compound; symmetry; system; method; remark; result
β-Si3N4(0001) with 6.0 NH2 and 6.0 NH per nm²; -; band of the scissor of NH2 bonded to Si (4 modes per cell) at the reacting site before the step N-H* + HfCl4 → N-HfCl3* + HCl, 1.5 nm² cell; r2SCAN+rVV10; such values missed their lab check in r2SCAN+rVV10; "harmonic wavenumber (intensity-weighted mean) 1531 cm-1; harmonic wavenumber with D in place of H 1150 cm-1"
amorphous InGaZnO4 with 6.9 OH per nm²; -; band of the O-H stretch of OH bonded to Ga (one mode per cell) at the reacting site after the step O-H* + SiMe3(NMe2) → O-SiMe3* + HNMe2, 1.2 nm² cell; PBEsol; "such values missed their lab check in r2SCAN+rVV10; one small patch, and a learned potential made the glass; the product may have lower forms"; harmonic wavenumber 3706 cm-1
α-cristobalite SiO2(101) slab bearing 4.9 single silanols (≡Si-OH) per square nanometer of surface; -; gain peak (mostly the O-H stretch of hydrogen-bonded OH bonded to Hf and Si) in the infrared difference spectrum (after less before, reacting groups only, field normal to the surface, 20 cm-1 line width) of the step Hf-O-H* + InMe3 → Hf-O-InMe2* + CH4 (earlier: HfCl4 binds at O-H and loses Cl as HCl, then H2O replaces the grafted group's Cl with OH, releasing HCl (three times)), 1.6 nm² cell; r2SCAN+rVV10; "such values missed their lab check in r2SCAN+rVV10; the product may have lower forms"; harmonic wavenumber 3617 cm-1
bare ruthenium (0001) substrate; -; "band of the symmetric Ru-O stretch of O bonded to three Ru (the lower in wavenumber of 2 such; one mode per cell) at the reacting site after the step RuO4 → RuO3* + O*, 1.0 nm² cell"; PBEsol; "such values missed their lab check in r2SCAN+rVV10; the product may have lower forms"; harmonic wavenumber 521 cm-1
2H-tungsten disulfide; #194; N–vacancy complex (NS–VS), 2H polytype, at the measured lattice, charge +1, C3v symmetry, local vibrational mode: the 2nd highest of 2; RPBE; -; harmonic wavenumber 504 cm-1
cubic Y2O3; Ia-3; Ge on Y's site next to Si on Y's site, charge +2, C1 symmetry, local vibrational mode: the highest of 4 found about its light atoms, mainly a stretch of O-Si; HSE06 at r2SCAN's lattice; its lab check passed, but had no case like this; harmonic wavenumber 836 cm-1
Si(111) surface with all other sites capped by H; -; band of the umbrella of SiH3 bonded to Si (2 modes per cell) at the reacting site after the step Si2H6(g) → SiH3* + SiH3* (at two neighbouring top atoms (bare Si and bare Si)), 1.2 nm² cell; PBEsol; the product may have lower forms; harmonic wavenumber (intensity-weighted mean) 814 cm-1
clean Ge(001)-2×1; -; gain peak (mostly the antisymmetric P-H stretch of PH2 bonded to Ge) in the infrared difference spectrum (after less before, reacting groups only, field normal to the surface, 20 cm-1 line width) of the step PH3(g) → PH2* + H* (at the two atoms of one dimer (bare Ge and bare Ge)), 2.6 nm² cell; r2SCAN+rVV10; the product may have lower forms; harmonic wavenumber 2360 cm-1
gallium phosphide; -; Si–Si complex (SiGa–SiGa), charge +1, C2v symmetry, local vibrational mode: the 2nd highest of 6, shared by the defect's Si and Si; PBEsol at r2SCAN's lattice; -; harmonic wavenumber (64-site cell, one k-point) 434 cm-1
β-gallium oxide; -; Li–Si complex (LiGa–SiGa), charge -1, at a 4-fold site of Ga and a 6-fold site of Ga, C1 symmetry, local vibrational mode: the 3rd highest of 4, mainly a stretch of O-Si; RPBE at r2SCAN's lattice; its lab check passed, but had no case like this; harmonic wavenumber 848 cm-1
adsorbate-free Si0.5Ge0.5(001)-2×1; -; "band of the Si-Si stretch of SiH3 bonded to Si (mixed with the motion of the slab's own bonds; one mode per cell) at the reacting site after the step Si2H6(g) → Si2H5* + H* (at the two atoms of one dimer (bare Si and bare Si)), 2.5 nm² cell"; PBEsol; the product may have lower forms; harmonic wavenumber 403 cm-1
(001) facet of monoclinic HfO2 hydroxylated to 7.6 bridging OH sites per nm²; -; "band of the antisymmetric Hf-O stretch of O bonded to three Hf (mixed with the skeletal bend at Hf bonded to six O; skeletal bend at Hf bonded to seven O; the higher in wavenumber of 2 such; one mode per cell) at the reacting site before the step O-H* + O-HfCl3* → (O)2HfCl2* + HCl (earlier: HfCl4 binds at O-H and loses Cl as HCl; one surface proton had also moved), 1.1 nm² cell"; rev-vdW-DF2; such values missed their lab check in r2SCAN+rVV10; harmonic wavenumber 619 cm-1
bare Al(111); -; "band of the rock of CH3 bonded to N (the 2nd highest in wavenumber of 3 such; one mode per cell) at the reacting site before the step SiMe3* → SiMe2* + Me* (earlier: SiMe3(NMe2) dissociates at its bond to NMe2), 1.1 nm² cell"; PBEsol; such values missed their lab check in r2SCAN+rVV10; harmonic wavenumber 1105 cm-1
zinc-blende InP; F-43m; Be on In's site next to O on P's site, charge +2, Cs symmetry, local vibrational mode: the 2nd highest of 8 found about its light atoms; PBEsol at r2SCAN's lattice; -; harmonic wavenumber (64-site cell, one k-point) 781 cm-1
hydroxylated α-Al2O3(0001) surface with 15.3 bridging OH groups per nm²; -; "band of the rock of CH3 bonded to Si (mixed with the bend of OH bonded to two Al; the highest in wavenumber of 3 such; 3 modes per cell) at the reacting site before the step O-SiMe3* + ZnEt2 → O-ZnEt* + SiMe3Et (earlier: SiMe3(NMe2) binds at O-H and loses NMe2 as HNMe2), 1.4 nm² cell"; rev-vdW-DF2; such values missed their lab check in r2SCAN+rVV10; harmonic wavenumber (intensity-weighted mean) 812 cm-1
wurtzite GaN; P63mc; P on N's site next to interstitial F, charge +1, Cs symmetry, local vibrational mode: the 2nd highest of 4, mainly a stretch of Ga-P, in a phonon gap; RPBE at r2SCAN's lattice; its lab check passed, but had no case like this; harmonic wavenumber 479 cm-1